Task: estimate the r2SCAN, initial state alone result for orthorhombic CeLiRbO₃ [Cmcm, orthorhombic] (element: O).
Answer: mean initial-state estimate of the O 1s binding energy 526.10 eV and range of the initial-state estimates of O 1s over the sites 0.06 eV

Q: What does r2SCAN, initial state alone give for monoclinic LuYO₄ [Cm, monoclinic] (element: O)?
A: The mean initial-state estimate of the O 1s binding energy is 527.44 eV and the range of the initial-state estimates of O 1s over the sites is 2.18 eV.

Task: estimate the r2SCAN, initial state alone result for orthorhombic Ta₃GaO₉ [Pmc2₁, orthorhombic] (element: O).
Answer: mean initial-state estimate of the O 1s binding energy 526.74 eV and range of the initial-state estimates of O 1s over the sites 1.34 eV

Task: estimate the r2SCAN, initial state alone result for monoclinic NbTiSbO₆ [Cc, monoclinic] (element: O).
Answer: mean initial-state estimate of the O 1s binding energy 527.34 eV and range of the initial-state estimates of O 1s over the sites 0.50 eV